Simulation summary

r2SCAN+SOC gives ZrSnTe4 (Imma) (remark: doubtful: it includes the strain energy of another functional's geometry) an enthalpy of formation of -0.57 eV/atom.
DFT-HSE06 predicts that Sr₂CaV₂O₈ (Cm, #8) has an enthalpy of formation of -2.97 eV/atom.